Simulation summary

Mg6RuTe2 (P-62m, No. 189); r2SCAN; volume: 23 Å³ per atom
CeRuIn5 (P4/mmm); r2SCAN; volume: 24 Å³ per atom
Nb5Al (Cmmm, No. 65); r2SCAN; volume: 18 Å³ per atom
Li6ZnBr8 (Fm-3m, No. 225); r2SCAN; volume: 22 Å³ per atom